DFT results

crystal & space group & system & functional & remark & result \\
\hline
Si3H8 adsorbate on IrSi(011) with Si termination, indexed with axes b < a < c & - & - & rev-vdW-DF2 & this method missed its lab check; some starts fell apart, so it may be short-lived & adsorption energy ΔE_ads (exothermic negative) -0.59 eV; energy of formation from SiH4(g) and H2(g) -0.44 eV \\
monoclinic (P21/c) HfO2 with Y on 12.5% of the cation sites and compensating vacancies on 3.12% of the O sites & - & clamped to the polar phase's (001) plane at 0% biaxial strain, in its own lowest orientation, one quasi-random Hf28Y4O62 cell & PBEsol & not checked against measurements & smallest of the three pseudocubic lattice parameters 5.055 Å; intermediate pseudocubic lattice parameter 5.239 Å; longest pseudocubic axis 5.300 Å \\
Ru(cyclo[CH2CHCHCHCHCH])(CO)3 adsorbed on Ru(0001) precovered with 7.5 CO per nm² & - & surface cell area 1.59 nm² & rev-vdW-DF2 & - & nearest-neighbour distance from adsorbate Ru to surface Ru 2.70 Å; shortest C–Ru bond length between adsorbate and surface 2.02 Å; shortest O–Ru bond length between adsorbate and surface 2.21 Å; maximum Ru-C bond length within the adsorbate 2.37 Å; d_max(C-C) within the adsorbate 1.51 Å; maximum C-O bond length within the adsorbate 1.25 Å \\
amorphous HfO2 with 6.7 OH per nm² & - & reaction O-H* + Hf(OtBu)4 → O-Hf(OtBu)3* + tBuOH (Hf(OtBu)4 = tetrakis(tert-butoxo)hafnium) at a full inhibitor layer of butylphosphonic acid (bound by BuPO3H2 + OH* → PC4H10O3* + H2O; 3.3 per nm²), less one molecule per cell,, 1.19 nm² cell, gas at 10 Pa & transition-state theory on ωB97M-V//r2SCAN+rVV10 & not checked against measurements; a surface atom is drawn up, over an unknown barrier; an unconfirmed saddle; crowded by its periodic images; one patch of a glass that a learned potential made; the separated products may be too high; with estimated vibrations & log10 of the site-normalised net rate (s⁻¹) at 150 °C, parallel reactions not considered -0.5; log10 of the site-normalised net rate (s⁻¹) at 250 °C, parallel reactions not considered -0.8; log10 of the site-normalised net rate (s⁻¹) at 350 °C, parallel reactions not considered -1.3 \\
amorphous phase of In-Ga-Zn-O with 4:1:1 cation stoichiometry & - & Zn atom (with a share of the trapped electrons; neighbours O at 1.88 and 1.94 Å; nearest metal In at 2.60 Å; 4.47 Å from the defect) at interstitial H (charge -1; as a hydroxyl; nearest metals Zn at 2.5 Å, In at 2.8 Å, In at 2.8 Å, Ga at 3.0 Å and Ga at 3.1 Å) & LAK ΔSCF on r2SCAN geometries & not checked against measurements; a learned potential made the glass; it may ionize in a larger cell; metals trap two of the electrons, and in HSE06 such forms are almost never as stable as charge +1; without the cell's charged background, about 0.2 eV higher per unit of positive charge & zinc 2p core-level binding energy minus its mean value in the film without defects -0.12 eV \\
4H-SiC & P63mc & C_i–H_i pair, 4H polytype, charge 0, Cs symmetry, local vibrational mode: the highest of 7, mainly a stretch of C-H & HSE06 at r2SCAN's lattice & - & mode frequency (harmonic) 2939 cm-1 \\
Ir(111) slab with a p(2×2) array of O adatoms in threefold fcc positions (¼ monolayer) & - & Cl atom (in ClHSi; bonded to Si, and to Ir of the surface) of reacted SiH2Cl2 (split into ClHSi (on Ir and O), OH (with O from the slab, with no bond to the surface) and Cl (on Ir)), coverage 0.98 × 10¹⁴ cm⁻² & r2SCAN on r2SCAN+rVV10 geometries & other products may be lower & Cl Bader charge (ground state) -0.58 e; q_Bader(Cl) with the core hole (hole charge included) -0.03 e; Bader electrons gained by the adsorbate upon core-hole creation (overestimates the charge transfer) 0.66 \\
aluminum and vanadium co-doped tetragonal-phase HfO2 (P42/nmc), at 6.25% and 6.25% of cation sites, respectively & - & unstressed, disorder represented by a single Hf28Al2V2O64 quasirandom cell & HSE06 & not checked against measurements; the tetragonal cell is distorted, and is tetragonal only on average & average high-frequency dielectric constant ε∞ 4.41 \\
orthorhombic W2C & - & - & optB88-vdW//rev-vdW-DF2 & not checked against measurements & Gibbs free energy of formation at 200 °C (harmonic approximation) -0.068 eV atom⁻¹; Gibbs free energy of formation at 300 °C (harmonic approximation) -0.071 eV atom⁻¹; Gibbs free energy of formation at 400 °C (harmonic approximation) -0.073 eV atom⁻¹ \\
F-terminated Si(100)-(2×1) (one F per dimer atom) & - & surface Si atom (bonded to 3 Si, and to Cl of the adsorbate; 1.5 Å below the adsorbate-free surface's top heavy atom) beside reacted ZrCl4 (split into Cl3FZr (with F from the slab, on F) and Cl (on Si)), coverage 0.85 × 10¹⁴ cm⁻² & r2SCAN ΔSCF on r2SCAN+rVV10 geometries & its lab check passed, but had no case like this; other products may be lower & BE(Si 2p3/2) relative to E_vac of the surface prior to adsorption (single-line experimental calibration) 106.37 eV; Si 2p3/2 relative binding energy (substrate line set to zero) 0.83 eV; Si 2p3/2 CLS in the initial-state approximation, relative to the substrate peak 0.57 eV; final-state component of the Si 2p3/2 CLS (referenced to the substrate line) 0.26 eV \\
Si–Cl bond cleavage in Si(OH)3-Cl via acid hydrolysis with H3O⁺ in water & - & with 3 extra explicit water molecules and 1 M etchant, via an associative route & r2SCAN-D4/SMD//B3LYP-D4 & this method missed its lab check; the change with temperature is unreliable; probably too high, as the hydronium must stay beside the bond & log10 of the Eyring rate constant per bond (s⁻¹) at 80 °C and 1 M etchant 1.8; log10 of the Eyring rate constant per bond (s⁻¹) at 160 °C and 1 M etchant 1.9 \\
Cu vacancy on Al-terminated C2/m CuAl(11-1) & - & most stable displacive 1×1 reconstruction found, indexed in the β = 125° cell & RPBE + transition-state theory with r2SCAN vibrations & the same calculation in r2SCAN missed its lab check on pure metals' adatoms; a lower path may exist; another, rearranged cut of this plane is lower; this form of the face wouldn't be stable in equilibrium & log10[Dd (cm²/s)] across [1-10] at T = 300 °C -13.4 \\
TiCpCl adsorbed on Si-terminated C54-TiSi2(111) precovered with 8.8 Si per nm² & - & surface cell area 1.36 nm² & rev-vdW-DF2 & - & net charge of the adsorbed species by Bader analysis 0.50 e; work function shift upon adsorption -0.44 eV; wavenumber of the stiffest harmonic adsorbate mode 3167 cm-1 \\
amorphous phase of In-Ga-Zn-O with 5:1:6 cation stoichiometry & - & O atom (bonded to 2 In and 2 Zn at 1.92 to 2.29 Å), defect-free, melt-quenched sample 3 & LAK on r2SCAN geometries & such values missed their lab check; a learned potential made the glass & ¹⁷O quadrupolar coupling constant C_Q -1.49 MHz \\
pseudomorphic Co film on Cu(100) & - & 2 monolayers & r2SCAN+rVV10 & - & work function (WF) 4.46 eV; closest film–substrate contact to Cu, first film layer 2.53 Å; mean Bader charge per first-layer atom 0.04 e; magnitude of the Hirshfeld spin moment per top-layer atom 1.95 μ_B; Ed − EF of the surface layer -1.64 eV \\
gas-phase reaction e + B2Cl4 → BCl2BCl + Cl⁺ + 2e & - & parent molecule: diboron tetrachloride & CCSD(T)//ωB97X-D3(BJ) & not checked against measurements & 0 K thermochemical threshold energy 17.66 eV \\
a-SiO2 slab with 4.1 surface OH per nm² & - & Hf(NO3)4 adsorbed, 1.45 nm² supercell & r2SCAN+rVV10 & not checked against measurements; one patch of a glass that a learned potential made; the slab has a lower form & adsorption energy for molecular (undissociated) adsorption, negative if favorable -1.58 eV \\
vacant O site near the boundary between non-crystalline HfO2 and non-crystalline Al2O3 & - & 1.9 Å into the amorphous HfO2 from interface 1, total charge +2, reaction: H in the O vacancy + H on a nearby anion → the vacancy + H2 & HISS + transition-state theory with a kT/h prefactor & one path at one site in one model; the reactants have a lower arrangement; not checked against measurements & log10(k_forward [s⁻¹]), ZPE included, at 125 °C 3.9; log10(k_forward [s⁻¹]), ZPE included, at 400 °C 7.8 \\
anatase (TiO2) & - & Ni_Ti center, lowest-energy configuration for each charge state & HSE06 & the supercell may bias an open shell's anisotropy; not checked against measurements & ΔEf (q = -2, EF = E_VBM) at a hydrostatic volume change ΔV/V0 = -1.5% 52 meV; strain-induced shift in formation energy under -2% in-plane biaxial strain on (001), q = -2, EF = E_VBM 354 meV; change in defect formation energy at -1% strain under uniaxial stress along [100], charge state -2, Fermi level at the VBM 77 meV \\
isolated neutral Zr–Nb atom pair & - & lowest electronic state found, relative to the separated-atom limit & scalar-relativistic LDA & not checked against measurements & pair interaction energy at an interatomic distance of 0.3 Å 9968.7 eV; pair interaction energy at an interatomic distance of 0.35 Å 6707.0 eV; pair interaction energy at an interatomic distance of 0.4 Å 4764.1 eV; pair interaction energy at an interatomic distance of 0.45 Å 3380.6 eV; pair interaction energy at an interatomic distance of 0.5 Å 2413.3 eV; pair interaction energy at an interatomic distance of 0.6 Å 1333.0 eV \\
free-standing monolayer MoS2 (2H) under 2% biaxial compression & - & - & r2SCAN+rVV10 & such values missed their lab check & EV relative to E_vac -6.10 eV \\
amorphous InZnO_x (In/Zn = 5/1) & - & O atom (bonded to 3 In and 1 Zn at 2.07 to 2.19 Å), defect-free, melt-quenched sample 2 & r2SCAN & such values missed their lab check; a learned potential made the glass & ¹⁷O quadrupolar coupling constant C_Q -3.63 MHz; electric field gradient asymmetry parameter 0.66 \\
amorphous Si3N4 with 4.3 NH2 and 4.3 NH per nm² & - & (cyclopentadienyl)tris(dimethylamido)hafnium adsorbed on a full inhibitor layer of 2,2,6,6-tetramethyl-3,5-heptanedione (enol) (bound by Hthd + NH2* → C11H19O2* + NH3; 1.7 per nm²), less one molecule per cell,, 1.16 nm² cell & transition-state theory on r2SCAN+rVV10 & not checked against measurements; one patch of a glass that a learned potential made; the reference layer relaxed to a lower form; the slab has a lower form; with estimated vibrations & Arrhenius activation energy for molecular desorption (250 °C) 0.82 eV; log10 A (s⁻¹), molecular desorption, 250 °C 19.1; log10 of the molecular desorption rate constant in s⁻¹ at 150 °C 9.3; log10 of the molecular desorption rate constant in s⁻¹ at 250 °C 11.2; log10 of the molecular desorption rate constant in s⁻¹ at 350 °C 12.4 \\
RuAl(110) (clean surface) & - & F atom (bonded to Mo, and to Ru of the surface) of intact adsorbed MoF6, coverage 1.00 × 10¹⁴ cm⁻² & r2SCAN ΔSCF on r2SCAN+rVV10 geometries & its lab check passed, but had no case like this; partly dissociated, with a bond stretched by over 18%; at best metastable, as a reacted form is lower & Fermi-referenced F 1s XPS binding energy calibrated to a single measured peak 684.29 eV \\
nitrogen substituting for oxygen in amorphous InGaZnO4 generated with a cooling rate of 3 K/ps & - & oxygen position formerly bound to one gallium (1.85 Å) and three zinc atoms (2.03, 2.07, 2.09 Å) & HISS & a learned potential made the glass; not checked against measurements, and a related check on crystals missed; a single hole may be bound too weakly; one site in one model; includes a lasting rearrangement of the glass & effective correlation energy U_eff -0.04 eV \\
B segregant at the Al-terminated Ir(111)/α-Al2O3(0001) coincidence interface & - & solute on the most open Ir site, one per 0.77 nm², 3:1 cell match, 30° rotation, Al2O3 strain -1.1% and -1.1% & r2SCAN & not checked against measurements; an idealized interface, with no sites tried inside the Al2O3; the cell's two interfaces act on each other across the thin layer; the solute relaxes over 1 Å off that site & E_seg vs. interstitial solute in bulk Ir (E_seg < 0: segregation favored) -0.05 eV \\
gaseous ReF2 & - & name: rhenium difluoride & PBE0-D3(BJ)//ωB97X-D3(BJ) & the doublet is spin-contaminated, so the true gap may differ much & electronic energy of the S = 1/2 state with respect to the S = 5/2 state 0.84 eV \\
gas-phase reaction SiCl3N(C(CH3)(NCH3))(CH3) → CH3NC(CH3)NCH2 + SiHCl3 & - & - & optB88-vdW//PBE0-D3(BJ) & not checked against measurements & enthalpy change for the reaction at 298 K 196.5 kJ/mol \\
Zr in place of Hf at the 180° domain wall on (010) in polar orthorhombic (Pca21) HfO2 & - & with the tetragonal pattern kept and the polar layers in register, charge 0, defect at (0, 0, 0) of the non-polar parent's cell, one defect per 53 Å² of wall & LDA on r2SCAN+rVV10 geometries & not checked against measurements & domain-wall binding energy of the defect (positive = bound) 0.027 eV; absolute value of the defect energy difference between the two domains 0.002 eV \\
wurtzite BeO & - & - & HSE06 & - & O self-force constant (same in all directions) 21.4 eV/Å² \\
reaction SiClI3* → SiClI2* + I* on Si-terminated ZrSi2(021) (axes c < a < b) & - & - & harmonic transition-state theory on optB88-vdW//rev-vdW-DF2 & the same calculation in rev-vdW-DF2 missed its lab check on barriers; the path may rise further; only an estimate, as no saddle converged & 200 °C forward rate constant, log10(k/s⁻¹) 12.9; 300 °C forward rate constant, log10(k/s⁻¹) 12.7; 400 °C forward rate constant, log10(k/s⁻¹) 12.6; log10 of the reverse rate coefficient in s⁻¹ per surface site at 300 °C, for unit coverages of the reacting species -1.7; log10 of the reaction probability per gas-surface collision at 300 °C 0.0 \\
α-Al2O3 & - & V_Al–H_i pair, charge 0, spin 1, about C1 symmetry, nucleus: O with 3 Al at 1.87 to 1.96 Å, 2.98 Å from the atom with the most spin & HSE06 & the ground state is unsure & Np↑ − Np↓ in the atom's PAW sphere 0.636 electrons \\